## H interstitial near the HfO2/GaAs(110) interface, 1.7 Å into the amorphous HfO2 from interface 2, the lower (110) face of GaAs against HfO2, bonded to 1 O at charge +1, bonded to 1 Ga + 1 Hf at charge -1
DFT-HSE06 results
remark: one site in one model; one charge is only metastable; the H stays a proton, with its electrons on the stack's own atoms; this method missed its lab check
vertical level above valence band of GaAs (charge 0 to +1): 0.92 eV
relaxation energy after the vertical transition (charge 0 to +1): 0.64 eV
mass-weighted displacement ΔQ between the charge states (+1/0): 5.5 amu^½ Å